In experiments on Fe (Im-3m), the saturation moment per atom is 2.22 μB (bulk). According to r2SCAN meta-GGA, Fe (P63/mmc, #194) has a net magnetization of 2.83 μB per atom. According to HSE06 hybrid DFT, ZrTcO4 (I41md, #109) has a calculated energy gap of 2.31 eV. At the r2SCAN+rVV10 level, SrGa2BiAs (C2/m, #12) shows a theoretical density of 6.20 g/cm^3, an energy above the lowest-energy combination of other phases of 52 meV per atom, an E_coh per atom of 3.30 eV atom⁻¹ and a DOS at the Fermi level of 0.01 per eV per atom. According to r2SCAN meta-GGA, WNi3 (I4/mmm) has a net magnetization of 0.00 μB per atom.